SOGGA run on Eu2OI2 (Ibam, #72) finished: largest on-site spin moment = 6.622 μ_B
PBEsol+U run on LiTl2FeF6 (Fm-3m, #225) finished: largest on-site spin moment = 4.240 μ_B
r2SCAN+rVV10 run on Ga23GeSe12S12 (P31m, #157) (remark: doubtful) finished: largest on-site spin moment = 0.051 μ_B
DFT-PBEsol run on VAlF5(001) (Immm, #71), 3.8 Å thick (remark: doubtful: the cell isn't fully relaxed) finished: largest on-site spin moment = 2.436 μ_B
DFT-r2SCAN run on NbMoF6 (P4/mmm, #123) finished: largest on-site spin moment = 2.452 μ_B
DFT-HSE06 run on K2OsBr6 (C2/m), (001) surface, 5.9 Å film finished: largest on-site spin moment = 1.481 μ_B
DFT-r2SCAN run on plutonium trichloride (P63/m, #176) finished: largest on-site spin moment = 5.005 μ_B
DFT-PBEsol run on LuSeO3F (P21/m, #11), bromine atom occupying an oxygen lattice site (3-fold site), on 1 of 12 sublattice sites (remark: doubtful: differences from other cells or methods may come from unequal k-meshes, smearings or other settings) finished: largest on-site spin moment = 0.195 μ_B
HISS run on Zr6MnS2 (P31m, #157), neutral vacancy on the sulfur sublattice, 27-atom simulation cell finished: largest on-site spin moment = 3.389 μ_B
r2SCAN+rVV10 run on delafossite LaCuO2 (R-3m), W substituting for Cu, 1 in 8 (remark: doubtful: differences from other cells or methods may come from unequal k-meshes, smearings or other settings) finished: largest on-site spin moment = 0.456 μ_B
r2SCAN+rVV10 run on MnPt3O8 (R-3m, #166), atomically thin sheet, 2-layer stack (remark: not the ground state) finished: largest on-site spin moment = 2.774 μ_B
DFT-r2SCAN run on K2AgVSe4(100) (Fddd, #70), 4.4 Å thick finished: largest on-site spin moment = 2.428 μ_B